Computed values

r2SCAN predicts that the (11-20) GdTlTe2 surface (space group R-3m, rhombohedral) (8.8 Å thick film) has a maximum local spin moment of 6.819 Bohr magnetons.

rev-vdW-DF2 gives FeIr3 (space group Pm-3m, cubic) a density of states within about 0.4 eV of the Fermi energy of 1.300 states/eV per atom, a spin polarization P close to the Fermi level of 17.74 % and a maximum local spin moment of 2.574 Bohr magnetons.

MACE-MPA-0 (machine-learned potential) gives substitutional lead on the silicon site (Pb(Si)) (site 2 of 2) in MgBeSi2P4 (space group I-4, tetragonal) (sublattice concentration 1/10) an energy of substitution of 1.5 eV.

GAM predicts that Zn substituting for Cu in Ir2PtCuAl8 (space group P422) (1 in 4) has a density of states within about 0.4 eV of the Fermi energy of 0.418 states/eV per atom.

HSE06 gives the (001) L-Mg2NF surface (5.0 Å thick film) a surface energy of 0.9 J/m2.

MACE-MPA-0 (machine-learned potential) predicts that BaSr3Cu2As2O2 (space group Pm, monoclinic) has a polycrystalline transverse sound velocity of 2.413 km/s and a θD^el of 283.2 K.

HSE06+D3(BJ) predicts that a neutral Te vacancy (site 2 of 2) in Pt3SeS3Te2 (space group P3m1) (36-atom cell, from the pure elements) (remark: doubtful: it includes the strain energy of another functional's geometry) has a ΔEf of 2.5 eV.

r2SCAN+D3(BJ) gives substitutional chlorine on the tellurium site (Cl(Te)) (site 1 of 4) in ZrSeTe (space group Cm, monoclinic) (sublattice concentration 1/12) a density of states within about 0.4 eV of the Fermi energy of 0.279 states/eV per atom.